Task: estimate the r2SCAN+rVV10 result for KZnP (P63/mmc).
Answer: lowest optical vibration at Γ 63 cm⁻¹, highest vibration at Γ, with the longitudinal shift 374 cm⁻¹ and mean frequency of the polar vibrations 173 cm⁻¹

Q: What does r²SCAN give for orthorhombic niobium monohydride (NbH) (Cmme, No. 67)?
A: The magnetic moment is 0.00 μB/atom.